{"formula": "La6CoAu2", "sg": "P2_1/c", "xc": "r2SCAN meta-GGA", "5d-projected electron count per Au site in the occupied bands": 9.5, "Au 5d-band center vs. E_F (occupied states) [eV]": -5.02}
{"formula": "PdSnP", "sg": "P2_1/c", "xc": "r2SCAN meta-GGA", "4d-projected electron count per Pd site in the occupied bands": 9.1, "Pd 4d-band center vs. E_F (occupied states) [eV]": -4.21, "5s-projected electron count per Sn site in the occupied bands": 1.5, "Sn 5s-band center vs. E_F (occupied states) [eV]": -7.08, "5p-projected electron count per Sn site in the occupied bands": 2.3, "Sn 5p-band center vs. E_F (occupied states) [eV]": -3.34}